Simulation summary

At the r2SCAN level, a Fe5Co3PtNi(110) slab (No. 99) (3.8 Å film) shows a surface energy of 2.4 J/m2.